DFT results

crystal & space group & theory & result \\
\hline
CdSb$_2$ & P4$_3$2$_1$2, #96 & DFT (r2SCAN) & hole effective mass m$_h$* harmonically averaged over directions 0.403 m₀ \\
Mg2Pt3Si & R-3m & hybrid DFT (HSE06) & theoretical bandgap energy 0.00 eV \\